First-principles data

A Ga atom (neighbours O at 1.81, 1.83, 1.86 and 1.88 Å; nearest metal In at 2.91 Å) in amorphous InGaZnO4 (cooled at 3 K/ps) (defect-free, quenched sample 2) was studied in r2SCAN ΔSCF (remark: not checked against measurements; a learned potential made the glass), where its Ga 2p BE shift vs. mean Ga BE of the defect-free film equals -0.23 eV.